Simulation summary

compound & symmetry & case & theory & remark & result & experiment \\
\hline
iron distannide & Fmmm, no. 69 & cadmium-for-tin substitution (Cd(Sn)) (site 2 of 2), sublattice concentration 1/24 & DFT (LDA) & doubtful: it includes the strain energy of another functional's geometry & substitution energy E_sub 0.4 eV & - \\
ScZrN2 & R-3m & (10-10) surface, 9.2 Å film & HISS & doubtful: it includes the strain energy of another functional's geometry & γ_surf 3.0 J/m2 & - \\
A15 Ti3Pt & - & lutetium-for-platinum substitution (Lu(Pt)), sublattice concentration 1/8 & DFT (r2SCAN) & - & DOS within ~0.4 eV of EF 1.136 states/eV per atom & - \\
ilmenite-type ZnTiO3 & R-3 & - & BEEF-vdW & - & calculated widest gap in the density of states around EF 3.103 eV; calculated E_LUMO − E_HOMO 3.103 eV & band gap = 3.06 eV \\